1. Ba3SrN2FBr (space group #6): HSE average bond length from Ba to its 3 closest atoms 2.736 Å, average bond length from Sr to its 3 closest atoms 2.684 Å
2. BaSr3N2FBr (space group P2/m): HSE average bond length from Ba to its 3 closest atoms 2.725 Å, average bond length from Sr to its 3 closest atoms 2.618 Å